DFT results

Within harmonic transition-state theory on optB88-vdW//rev-vdW-DF2, the reaction TiCpCl* → Ti(Cp)* + Cl* on Si-terminated C49-TiSi2(021) (axes a < c < b) (remark: the same calculation in rev-vdW-DF2 missed its lab check on barriers; the saddle has no imaginary mode on a rigid slab; the surface itself rearranges; the barrier may be far too high, as the path may not begin at the reactant's lowest pose) is found to have a log10 of the site-normalized backward rate constant in s⁻¹ at unit coverages, 300 °C of 5.8.